* Ti$_3$RhAl$_2$C [Fd-3m]: r2SCAN reflectivity for light of wavelength 450 nm 47 %, reflectivity for light of wavelength 550 nm 49 %, reflectivity for light of wavelength 633 nm 50 %, reflectivity for light of wavelength 650 nm 51 %